Computed values

According to DFT-r2SCAN, interstitial H in amorphous InGaZnO4 (charge +1, as a hydroxyl whose O is bonded to Ga at 1.95 Å, In at 2.24 Å, In at 2.57 Å, with the next O 2.18 Å from H) (remark: a learned potential made the glass; this method's wavenumbers just missed their lab check) has an ω(O-H), harmonic stretch of 3692 cm⁻¹, a d_O-H of 0.969 angstrom and a net atomic charge of H from Bader analysis of 0.59 e.